HSE06-D3(BJ) on r2SCAN+rVV10 geometries predicts that an antiparallel bilayer of MoGe2N4 in AbBcBbA CbBaBbC stacking (site letters run upward through the stack, cations lowercase and anions uppercase) (remark: not checked against measurements; sensitive to the layer spacing, which this method didn't relax) has an energy relative to AbBcBbA BaAcAaB stacking of 63.18 meV per unit cell. r2SCAN+rVV10 predicts that a bilayer of WSiGeN4 (N-Ge-N-W-N-Si-N from the bottom) on WSiGeN4 (N-Si-N-W-N-Ge-N from the bottom) in AbBcBbA AcCbCcA stacking (site letters run upward through the stack, cations lowercase and anions uppercase) (remark: not checked against measurements) has an energy relative to AbBcBbA BaAcAaB stacking of 90.68 meV per unit cell and a vertical distance between the nearest atomic planes of adjacent layers of 3.384 angstrom. r2SCAN+rVV10 predicts that a bilayer of WSiGeN4 (N-Ge-N-W-N-Si-N from the bottom) on MoSi2N4 in AbBcBbA AcCbCcA stacking (site letters run upward, cations lowercase and anions uppercase, layers constrained to equal in-plane lattice constants) (remark: not checked against measurements) has an energy relative to AbBcBbA BaAcAaB stacking of 85.17 meV per unit cell, a vertical distance between the nearest atomic planes of adjacent layers of 3.411 angstrom and a potential step (top vacuum minus bottom vacuum) of 548.3 mV.